Computed values

DFT-r2SCAN predicts that a Co-for-Ga substitution in β-Ga2O3 in C2/m (Ga site type: 6 × O at mean 2.00 Å, spin polarization 1 μB at q = +1 and 0 μB at q = 0) (remark: the spin is unsure; a lower electronic state was found; the host also self-traps holes; such barriers missed their lab check, and real ones can be far lower) has a Marcus capture barrier (hole capture at charge 0) of 0.00 eV. DFT-HSE06 gives a P-for-C substitution neighboring a P-for-Si substitution in 4H-SiC in P63mc (on a hexagonal C lattice site and a quasi-cubic Si lattice site, total spin moment 1 μB in the +1 charge state and 0 μB in the 0 charge state) (remark: one charge is never the lowest (negative U); such barriers missed their lab check, and real ones can be far lower) a Marcus capture barrier (electron capture at charge +1) of 0.00 eV and a Marcus capture barrier (hole capture at charge 0) of 1.07 eV.